Calculated properties

Crystal & Symmetry & Case & Method & d(In–P) of the most stretched bond at shear strain γ = 17.5% [Å] & d(In–P) of the most stretched bond at shear strain γ = 21% [Å] & d(In–P) of the most stretched bond at shear strain γ = 24.5% [Å] & d(In–P) of the most stretched bond at shear strain γ = 28% [Å] & d(In–P) of the most stretched bond at shear strain γ = 31.5% [Å] & d(In–P) of the most stretched bond at shear strain γ = 33.2% [Å] \\
\hline
InP & P6$_3$mc & wurtzite, (0001)[2-1-10] shear, all other stress components relaxed & r²SCAN & 2.590 & 2.601 & 2.613 & 2.628 & 2.643 & 2.652 \\